HISS + transition-state theory with r2SCAN prefactors gives V_O in a-In-Ga-Zn-O (In:Ga:Zn = 4:1:1) (N = 174 atoms, sample 3) (remark: a learned potential made the glass; not checked against measurements) a log10 of the defect diffusion coefficient in cm²/s at 100 °C, with the Fermi level at the CBM and trapping at charge 0 of -15.0, a log10 of the defect diffusion coefficient in cm²/s at 200 °C, with the Fermi level at the CBM and trapping at charge 0 of -12.1, a log10 of the defect diffusion coefficient in cm²/s at 300 °C, with the Fermi level at the CBM and trapping at charge 0 of -10.3 and a log10 of the defect diffusion coefficient in cm²/s at 400 °C, with the Fermi level at the CBM and trapping at charge 0 of -9.0. HISS + transition-state theory with r2SCAN prefactors gives V_O in a-In-Ga-Zn-O (In:Ga:Zn = 1:2:1) (N = 171 atoms, sample 3) (remark: a learned potential made the glass; not checked against measurements; the highest saddle's energy is only estimated; corrected for the glass's own relaxation) a log₁₀(D / cm² s⁻¹) in charge state +2 at 100 °C of -25.3, a log₁₀(D / cm² s⁻¹) in charge state +2 at 200 °C of -20.3, a log₁₀(D / cm² s⁻¹) in charge state +2 at 300 °C of -17.0 and a log₁₀(D / cm² s⁻¹) in charge state +2 at 400 °C of -14.7. DD-PBE0 + transition-state theory with r2SCAN prefactors gives H_i defect in amorphous In-Ga-Zn oxide, cation ratio In:Ga:Zn = 1:3:2 (sample-averaged value) (remark: a learned potential made the glass; the activation energy is too high, to judge by measurements) a log₁₀(D / cm² s⁻¹) in charge state +1 at 100 °C of -19.1, a log₁₀(D / cm² s⁻¹) in charge state +1 at 200 °C of -15.3, a log₁₀(D / cm² s⁻¹) in charge state +1 at 300 °C of -12.9 and a log₁₀(D / cm² s⁻¹) in charge state +1 at 400 °C of -11.2. HSE06 + transition-state theory with r2SCAN prefactors predicts that interstitial H in amorphous InGaZnO4 of low density (4.75 g/cm³) (168-atom sample no. 2) (remark: a learned potential made the glass; the activation energy is too high, to judge by measurements) has a log10 of the defect diffusion coefficient in cm²/s at 100 °C, with the Fermi level at the CBM and trapping at charge -1 of -23.8, a log10 of the defect diffusion coefficient in cm²/s at 200 °C, with the Fermi level at the CBM and trapping at charge -1 of -19.0, a log10 of the defect diffusion coefficient in cm²/s at 300 °C, with the Fermi level at the CBM and trapping at charge -1 of -15.9 and a log10 of the defect diffusion coefficient in cm²/s at 400 °C, with the Fermi level at the CBM and trapping at charge -1 of -13.8. r2SCAN + transition-state theory gives V_O in a-In-Ga-Zn-O (In:Ga:Zn = 2:1:1) (N = 171 atoms, sample 5) (remark: a learned potential made the glass; not checked against measurements) a log₁₀(D / cm² s⁻¹) in charge state +2 at 100 °C of -21.5, a log₁₀(D / cm² s⁻¹) in charge state +2 at 200 °C of -17.4, a log₁₀(D / cm² s⁻¹) in charge state +2 at 300 °C of -14.7 and a log₁₀(D / cm² s⁻¹) in charge state +2 at 400 °C of -12.8. HISS + transition-state theory with r2SCAN prefactors gives V_O in a-In-Ga-Zn-O (In:Ga:Zn = 1:3:6) (N = 154 atoms, sample 6) (remark: a learned potential made the glass; not checked against measurements; corrected for the glass's own relaxation) a log₁₀(D / cm² s⁻¹) in charge state +2 at 100 °C of -21.9, a log₁₀(D / cm² s⁻¹) in charge state +2 at 200 °C of -18.0, a log₁₀(D / cm² s⁻¹) in charge state +2 at 300 °C of -15.5 and a log₁₀(D / cm² s⁻¹) in charge state +2 at 400 °C of -13.7. HSE06 + transition-state theory with r2SCAN prefactors gives V_O in a-In-Ga-Zn-O (In:Ga:Zn = 5:1:3) (N = 168 atoms, sample 4) (remark: a learned potential made the glass; not checked against measurements; corrected for the glass's own relaxation) a log₁₀(D / cm² s⁻¹) in charge state +2 at 100 °C of -24.6, a log₁₀(D / cm² s⁻¹) in charge state +2 at 200 °C of -19.6, a log₁₀(D / cm² s⁻¹) in charge state +2 at 300 °C of -16.4 and a log₁₀(D / cm² s⁻¹) in charge state +2 at 400 °C of -14.2. DD-PBE0 + transition-state theory with r2SCAN prefactors gives oxygen vacancy in amorphous Ga–Zn–O (Ga:Zn = 1:1) (N = 162 atoms, sample 1) (remark: a learned potential made the glass; not checked against measurements) a log10 of the defect diffusion coefficient in cm²/s at 100 °C, with the Fermi level at the CBM and trapping at charge 0 of -41.1, a log10 of the defect diffusion coefficient in cm²/s at 200 °C, with the Fermi level at the CBM and trapping at charge 0 of -32.7, a log10 of the defect diffusion coefficient in cm²/s at 300 °C, with the Fermi level at the CBM and trapping at charge 0 of -27.1 and a log10 of the defect diffusion coefficient in cm²/s at 400 °C, with the Fermi level at the CBM and trapping at charge 0 of -23.1. HSE06 (relaxed in HSE06) + transition-state theory with r2SCAN prefactors gives hydrogen interstitial (H_i) in amorphous In₂O₃ (sample-averaged value) (remark: a learned potential made the glass; the activation energy is too high, to judge by measurements) a log₁₀(D / cm² s⁻¹) in charge state +1 at 100 °C of -18.1, a log₁₀(D / cm² s⁻¹) in charge state +1 at 200 °C of -14.6, a log₁₀(D / cm² s⁻¹) in charge state +1 at 300 °C of -12.3 and a log₁₀(D / cm² s⁻¹) in charge state +1 at 400 °C of -10.7. HSE06 (relaxed in HSE06) + transition-state theory with r2SCAN prefactors predicts that interstitial H in amorphous Ga-Zn oxide (Ga:Zn = 1:2) (156-atom sample no. 4) (remark: a learned potential made the glass; the activation energy is too high, to judge by measurements) has a log₁₀(D / cm² s⁻¹) in charge state +1 at 100 °C of -18.9, a log₁₀(D / cm² s⁻¹) in charge state +1 at 200 °C of -15.2, a log₁₀(D / cm² s⁻¹) in charge state +1 at 300 °C of -12.8 and a log₁₀(D / cm² s⁻¹) in charge state +1 at 400 °C of -11.1. HSE06 (relaxed in HSE06) + transition-state theory with r2SCAN prefactors predicts that V_O in a-In-Ga-Zn-O (In:Ga:Zn = 1:4:1) (N = 174 atoms, sample 3) (remark: a learned potential made the glass; not checked against measurements) has a log₁₀(D / cm² s⁻¹) in charge state +2 at 100 °C of -21.4, a log₁₀(D / cm² s⁻¹) in charge state +2 at 200 °C of -17.0, a log₁₀(D / cm² s⁻¹) in charge state +2 at 300 °C of -14.1 and a log₁₀(D / cm² s⁻¹) in charge state +2 at 400 °C of -12.1. DD-PBE0 + transition-state theory with r2SCAN prefactors gives H_i defect in amorphous In-Ga-Zn oxide, cation ratio In:Ga:Zn = 5:1:6 (N = 162 atoms, sample 4) (remark: a learned potential made the glass; the activation energy is too high, to judge by measurements) a log₁₀(D / cm² s⁻¹) in charge state +1 at 100 °C of -15.2, a log₁₀(D / cm² s⁻¹) in charge state +1 at 200 °C of -12.3, a log₁₀(D / cm² s⁻¹) in charge state +1 at 300 °C of -10.4 and a log₁₀(D / cm² s⁻¹) in charge state +1 at 400 °C of -9.1. DD-PBE0 + transition-state theory with r2SCAN prefactors gives amorphous gallium zinc oxide (Ga:Zn = 2:1 in atomic ratio) with interstitial hydrogen (N = 168 atoms, sample 1) (remark: a learned potential made the glass; the activation energy is too high, to judge by measurements) a log10 of the defect diffusion coefficient in cm²/s at 100 °C, with the Fermi level at the CBM and trapping at charge -1 of -31.0, a log10 of the defect diffusion coefficient in cm²/s at 200 °C, with the Fermi level at the CBM and trapping at charge -1 of -24.5, a log10 of the defect diffusion coefficient in cm²/s at 300 °C, with the Fermi level at the CBM and trapping at charge -1 of -20.2 and a log10 of the defect diffusion coefficient in cm²/s at 400 °C, with the Fermi level at the CBM and trapping at charge -1 of -17.2. HISS + transition-state theory with r2SCAN prefactors gives interstitial H in amorphous In-Zn oxide (In:Zn = 1:1) (162-atom sample no. 5) (remark: a learned potential made the glass; the activation energy is too high, to judge by measurements) a log₁₀(D / cm² s⁻¹) in charge state +1 at 100 °C of -18.4, a log₁₀(D / cm² s⁻¹) in charge state +1 at 200 °C of -14.7, a log₁₀(D / cm² s⁻¹) in charge state +1 at 300 °C of -12.3 and a log₁₀(D / cm² s⁻¹) in charge state +1 at 400 °C of -10.6. DD-PBE0 + transition-state theory with r2SCAN prefactors gives oxygen vacancy in amorphous Ga–Zn–O (Ga:Zn = 1:5) (sample-averaged value) (remark: a learned potential made the glass; not checked against measurements) a log₁₀(D / cm² s⁻¹) in charge state +2 at 100 °C of -22.0, a log₁₀(D / cm² s⁻¹) in charge state +2 at 200 °C of -17.7, a log₁₀(D / cm² s⁻¹) in charge state +2 at 300 °C of -14.8 and a log₁₀(D / cm² s⁻¹) in charge state +2 at 400 °C of -12.8. HISS + transition-state theory with r2SCAN prefactors predicts that amorphous indium zinc oxide (In:Zn = 2:1 in atomic ratio) with interstitial hydrogen (N = 168 atoms, sample 7) (remark: a learned potential made the glass; the activation energy is too high, to judge by measurements; the highest saddle's energy is only estimated) has a log₁₀(D / cm² s⁻¹) in charge state +1 at 100 °C of -19.1, a log₁₀(D / cm² s⁻¹) in charge state +1 at 200 °C of -15.2, a log₁₀(D / cm² s⁻¹) in charge state +1 at 300 °C of -12.7 and a log₁₀(D / cm² s⁻¹) in charge state +1 at 400 °C of -11.0. HISS + transition-state theory with r2SCAN prefactors predicts that interstitial H in amorphous In-Ga-Zn oxide (In:Ga:Zn = 2:3:1) (mean over samples) (remark: a learned potential made the glass; the activation energy is too high, to judge by measurements) has a log₁₀(D / cm² s⁻¹) in charge state +1 at 100 °C of -20.8, a log₁₀(D / cm² s⁻¹) in charge state +1 at 200 °C of -16.7, a log₁₀(D / cm² s⁻¹) in charge state +1 at 300 °C of -14.0 and a log₁₀(D / cm² s⁻¹) in charge state +1 at 400 °C of -12.1. HSE06 (relaxed in HSE06) + transition-state theory with r2SCAN prefactors gives interstitial H in amorphous In-Ga-Zn oxide (In:Ga:Zn = 3:1:1) (168-atom sample no. 8) (remark: a learned potential made the glass; the activation energy is too high, to judge by measurements) a log₁₀(D / cm² s⁻¹) in charge state +1 at 100 °C of -20.2, a log₁₀(D / cm² s⁻¹) in charge state +1 at 200 °C of -16.1, a log₁₀(D / cm² s⁻¹) in charge state +1 at 300 °C of -13.3 and a log₁₀(D / cm² s⁻¹) in charge state +1 at 400 °C of -11.4. r2SCAN + transition-state theory gives V_O in a-In-Ga-Zn-O (In:Ga:Zn = 2:1:2) (N = 161 atoms, sample 2) (remark: a learned potential made the glass; not checked against measurements) a log₁₀(D / cm² s⁻¹) in charge state +2 at 100 °C of -19.1, a log₁₀(D / cm² s⁻¹) in charge state +2 at 200 °C of -15.3, a log₁₀(D / cm² s⁻¹) in charge state +2 at 300 °C of -12.9 and a log₁₀(D / cm² s⁻¹) in charge state +2 at 400 °C of -11.2. HISS + transition-state theory with r2SCAN prefactors gives interstitial H in amorphous In-Ga oxide (In:Ga = 3:1) (180-atom sample no. 5) (remark: a learned potential made the glass; the activation energy is too high, to judge by measurements) a log₁₀(D / cm² s⁻¹) in charge state +1 at 100 °C of -22.1, a log₁₀(D / cm² s⁻¹) in charge state +1 at 200 °C of -17.5, a log₁₀(D / cm² s⁻¹) in charge state +1 at 300 °C of -14.6 and a log₁₀(D / cm² s⁻¹) in charge state +1 at 400 °C of -12.5. DD-PBE0 + transition-state theory with r2SCAN prefactors gives H_i defect in amorphous In-Ga-Zn oxide, cation ratio In:Ga:Zn = 2:1:3 (N = 162 atoms, sample 7) (remark: a learned potential made the glass; the activation energy is too high, to judge by measurements) a log₁₀(D / cm² s⁻¹) in charge state +1 at 100 °C of -18.3, a log₁₀(D / cm² s⁻¹) in charge state +1 at 200 °C of -14.7, a log₁₀(D / cm² s⁻¹) in charge state +1 at 300 °C of -12.4 and a log₁₀(D / cm² s⁻¹) in charge state +1 at 400 °C of -10.7. HISS + transition-state theory with r2SCAN prefactors predicts that oxygen vacancy in amorphous Ga–Zn–O (Ga:Zn = 5:1) (sample-averaged value) (remark: a learned potential made the glass; not checked against measurements) has a log₁₀(D / cm² s⁻¹) in charge state +2 at 100 °C of -24.4, a log₁₀(D / cm² s⁻¹) in charge state +2 at 200 °C of -19.5, a log₁₀(D / cm² s⁻¹) in charge state +2 at 300 °C of -16.3 and a log₁₀(D / cm² s⁻¹) in charge state +2 at 400 °C of -14.0. HSE06 (relaxed in HSE06) + transition-state theory with r2SCAN prefactors predicts that interstitial H in amorphous In-Ga oxide (In:Ga = 1:5) (mean over samples) (remark: a learned potential made the glass; the activation energy is too high, to judge by measurements) has a log₁₀(D / cm² s⁻¹) in charge state +1 at 100 °C of -19.7, a log₁₀(D / cm² s⁻¹) in charge state +1 at 200 °C of -15.8, a log₁₀(D / cm² s⁻¹) in charge state +1 at 300 °C of -13.2 and a log₁₀(D / cm² s⁻¹) in charge state +1 at 400 °C of -11.5. HSE06 (relaxed in HSE06) + transition-state theory with r2SCAN prefactors predicts that oxygen vacancy in amorphous In–Zn–O (In:Zn = 1:3) (sample-averaged value) (remark: a learned potential made the glass; not checked against measurements) has a log₁₀(D / cm² s⁻¹) in charge state +2 at 100 °C of -18.5, a log₁₀(D / cm² s⁻¹) in charge state +2 at 200 °C of -14.8, a log₁₀(D / cm² s⁻¹) in charge state +2 at 300 °C of -12.5 and a log₁₀(D / cm² s⁻¹) in charge state +2 at 400 °C of -10.9.